Simulation summary

r2SCAN run on MgMnAu4 in P4/mmm finished: ⟨q_Bader⟩(Mg) = 1.65 e, ⟨q_Bader⟩(Mn) = 1.05 e, ⟨q_Bader⟩(Au) = -0.68 e
r2SCAN+U+rVV10 run on CsCoMnCl6 in C2 finished: distance to the convex hull = 63 meV atom⁻¹, density ρ = 2.88 g cm⁻³